Simulation summary

## Si, Nb_i center, charge 0, spin 1/2, about C3v symmetry, nucleus: Si with 4 Si at 2.35 to 2.36 Å, 6.09 Å from the atom with the most spin, mean of 6 alike
HSE06 hybrid DFT results
remark: sensitive to the k-mesh; the isotropic part lacks core polarization
weakest principal silicon-29 hyperfine coupling: -6.08 MHz
²⁹Si principal hyperfine coupling constant (intermediate in magnitude): -6.19 MHz
²⁹Si A-tensor eigenvalue of greatest magnitude: -7.60 MHz